{"compound": "prereaction complex for gas-phase formation of Rh(NH₂)₂Cl₃ from RhCl₃ and N₂H₄ by oxidative addition (OA)", "system": "2S+1 = 1", "method": "ωB97X-D3(BJ)", "net charge of the first reactant fragment from Hirshfeld population analysis [e]": -0.43}
{"compound": "product complex of the gas-phase protolysis MnCp2 + CH3SH → Mn(CH3S)Cp + CpH", "system": "sextet", "method": "ωB97X-D3(BJ)", "net charge of the first reactant fragment from Hirshfeld population analysis [e]": 0.23, "integrated spin density on the atoms of reactant 1": 4.87}
{"compound": "product complex of the gas-phase protolysis Ni(acac)2 + HI → Ni(acac)I + Hacac", "system": "triplet; Hacac: acetylacetone (enol), acac: acetylacetonate", "method": "ωB97X-D3(BJ)", "net charge of the first reactant fragment from Hirshfeld population analysis [e]": 0.18, "integrated spin density on the atoms of reactant 1": 1.92}
{"compound": "the reactant complex of the gas-phase protolysis RuCl4 + (CH3)2NNH2 → Ru(CH3N(CH3)NH)Cl3 + HCl", "system": "singlet", "method": "ωB97X-D3(BJ)", "net charge of the first reactant fragment from Hirshfeld population analysis [e]": -0.17, "absolute net spin population of the first-reactant fragment": 0.00}